DFT results

When amorphous Bi58Zr36Nb6 oxide is calculated with r2SCAN+rVV10 (remark: a learned potential made the glass), the material density is 7.221 g/cm3, the elastic modulus is 63.9 GPa, the average cation coordination is 5.58, the avg. bond length is 2.204 angstrom and the formation energy per atom is -2.34 eV/atom.
We ran r2SCAN+rVV10 on amorphous HfO2-Al2O3-ZrO2 (30.4 mol% ZrO2 and 17 mol% Al2O3, balance HfO2) (remark: a learned potential made the glass) and found that its material density is 6.969 g/cm3, its elastic modulus is 144 GPa, its average cation coordination is 5.95, its avg. bond length is 2.046 angstrom and its formation energy per atom is -3.57 eV/atom.
When amorphous Si75Y13Sr12 oxide is calculated with r2SCAN+rVV10 (remark: a learned potential made the glass), the material density is 2.956 g/cm3, the elastic modulus is 68.4 GPa, the average cation coordination is 4.62, the avg. bond length is 1.921 angstrom and the formation energy per atom is -3.13 eV/atom.
When amorphous As46S44.8Se9.2 is calculated with a learned potential, the mass density ρm is 3.339 g/cm3, the number density of atoms is 35.85 atoms/nm³ and the average coordination is 2.464.
We ran r2SCAN+rVV10 on amorphous B2O3/MgO/Al2O3-doped SiO2 (5.5 mol% B2O3, 5.5 mol% MgO and 4.4 mol% Al2O3) (remark: a learned potential made the glass) and found that its material density is 2.265 g/cm3, its elastic modulus is 65.9 GPa, its average cation coordination is 3.92, its avg. bond length is 1.634 angstrom and its formation energy per atom is -2.93 eV/atom.
When Ni37Pt23Nb20P20 glass is calculated with r²SCAN (remark: a learned potential made the glass), the material density is 11.11 g/cm3, the mean coordination number ⟨r⟩ is 11.4, the avg. bond length is 2.639 angstrom and the formation energy per atom is -0.467 eV/atom.
When amorphous SnO2-SiO2-HfO2-In2O3 (30.9 mol% SiO2, 14.4 mol% HfO2 and 3.1 mol% In2O3, balance SnO2) is calculated with r2SCAN+rVV10 (remark: a learned potential made the glass), the material density is 5.554 g/cm3, the elastic modulus is 98.4 GPa, the average cation coordination is 5.24, the avg. bond length is 1.973 angstrom and the formation energy per atom is -2.34 eV/atom.
When amorphous Si67Al33 oxynitride with 42% N is calculated with r2SCAN+rVV10 (remark: a learned potential made the glass), the material density is 2.824 g/cm3, the elastic modulus is 152 GPa, the average cation coordination is 4.05, the avg. bond length is 1.734 angstrom and the formation energy per atom is -2.14 eV/atom.
When amorphous Ti45Hf31W15Ta9 oxide is calculated with r2SCAN+rVV10 (remark: a learned potential made the glass), the material density is 6.333 g/cm3, the elastic modulus is 107 GPa, the average cation coordination is 5.66, the avg. bond length is 1.981 angstrom and the formation energy per atom is -3.18 eV/atom.
We ran r2SCAN+rVV10 on amorphous Al2O3-Ta2O5-TiO2 (21.4 mol% TiO2 and 12.5 mol% Ta2O5, balance Al2O3) (remark: a learned potential made the glass) and found that its material density is 4.217 g/cm3, its elastic modulus is 144 GPa, its average cation coordination is 4.85, its avg. bond length is 1.855 angstrom and its formation energy per atom is -3.19 eV/atom.
We ran r2SCAN+rVV10 on amorphous In2O3-Ga2O3-MgO-ZnO (16.5 mol% Ga2O3, 13.9 mol% MgO and 12.2 mol% ZnO, balance In2O3) (remark: a learned potential made the glass) and found that its material density is 6.343 g/cm3, its elastic modulus is 106 GPa, its average cation coordination is 5.33, its avg. bond length is 2.096 angstrom and its formation energy per atom is -1.88 eV/atom.
When amorphous Sb23Te77 is calculated with r2SCAN+rVV10 (remark: a learned potential made the glass), the material density is 5.894 g/cm3, the elastic modulus is 21.8 GPa, the mean coordination number ⟨r⟩ is 2.57, the avg. bond length is 2.914 angstrom and the formation energy per atom is 0.0431 eV/atom.